HSE06-D3(BJ)//r²SCAN+rVV10 run on dehydroxylated α-quartz SiO2(0001) with siloxane bridges, etch step (*O)3SiF + HF(g) + NH3(g) → (*O)2SiF2 + *OH + NH3(g) (HF breaking the Si-O back bond, with NH3 as the proton's relay; once the site has reacted with 1 HF), simulation box with 1.44 nm² in-plane area (remark: not checked against measurements) finished: co-adsorption energy of the two reactant molecules (negative if bound) = -0.96 eV, relative energy of the separated products (separated reactants = 0) = -0.17 eV, reaction energy from separated reactants to separated products at the most favorable site found = -0.30 eV, energy change on forming the adsorbed products from the separated reactants = -0.72 eV, E_des of the gaseous product = 0.56 eV
rev-vdW-DF2//r²SCAN+rVV10 run on H-terminated Ge(110) (one H per surface Ge atom), etch step (*Ge)(*GeH)2Ge(OH) + H2O(g) + NH3(g) → (*Ge)(*GeH)Ge(OH)2 + *GeH2 + NH3(g) (H2O breaking the Ge-Ge chain bond, with NH3 as the proton's relay), simulation box with 1.36 nm² in-plane area (remark: not checked against measurements) finished: co-adsorption energy of the two reactant molecules (negative if bound) = -0.83 eV, relative energy of the separated products (separated reactants = 0) = 0.98 eV, energy change on forming the adsorbed products from the separated reactants = 0.79 eV, E_des of the gaseous product = 0.19 eV
HSE06-D3(BJ)//r²SCAN+rVV10 with a CCSD(T) cluster correction run on β-Si3N4(10-10) (NH2: 4.5 nm⁻², NH: 4.5 nm⁻²), etch step (*N)3Si(OH) + H2O(g) + H2O(g) → (*N)2Si(OH)2 + *NH + H2O(g) (H2O breaking the Si-N back bond, with a second H2O as the proton's relay), simulation box with 1.32 nm² in-plane area (remark: not checked against measurements) finished: co-adsorption energy of the two reactant molecules (negative if bound) = -1.19 eV, relative energy of the separated products (separated reactants = 0) = 0.36 eV, energy change on forming the adsorbed products from the separated reactants = 0.07 eV
RPBE//r²SCAN+rVV10 run on GaAs(110) with one OH on each top Ga and one H on each top As, etch step *Ga + *AsH + HCl(g) + H2O(g) → *Ga-Cl + *AsH-H + H2O(g) (HCl splitting its H-Cl bond over Ga and AsH, with H2O as the proton's relay), periodic surface cell, 1.35 nm² in area (remark: not checked against measurements; the surface is metastable, as it has a lower form) finished: co-adsorption energy of both molecules before reaction (negative if bound) = -0.44 eV, ΔEr from isolated reactants to desorbed products = 0.80 eV
RPBE//r²SCAN+rVV10 run on H/Si0.5Ge0.5(100)-(2×1) at a coverage of one H on each dimer atom, etch step (*GeH)(*Si)2Si(OH) + H2O(g) + H2O(g) → (*GeH)(*Si)Si(OH)2 + *SiH + H2O(g) (H2O breaking the Si-Si back bond, with a second H2O as the proton's relay), scission of the 2.36 Å bond at the Si center initially coordinated by one O (1.66 Å), two Si (2.35, 2.36 Å) and one Ge (2.47 Å), 1.22 nm² cell (remark: not checked against measurements; one random arrangement of the alloy) finished: co-adsorption energy of the two reactant molecules (negative if bound) = -0.28 eV, relative energy of the separated products (separated reactants = 0) = 0.06 eV, energy change on forming the adsorbed products from the separated reactants = 0.12 eV, E_des of the gaseous product = -0.06 eV
ωB97M-V//r²SCAN+rVV10 with a CCSD(T) cluster correction run on Si(100)-(2×1):H with one H on each dimer atom, etch step (*Si)Si(OH)3 + H2O(g) + H2O(g) → *SiH + H2O(g) + Si(OH)4(g) (H2O breaking the last Si-Si back bond, with a second H2O as the proton's relay; once the site has reacted with 2 H2O), periodic surface cell, 1.18 nm² in area (remark: not checked against measurements) finished: co-adsorption energy of both molecules before reaction (negative if bound) = -0.93 eV, ΔEr from isolated reactants to desorbed products = -1.10 eV, energy of the adsorbed product state with respect to the separated reactants = -1.85 eV, combined desorption energy of the two gas-phase products = 0.75 eV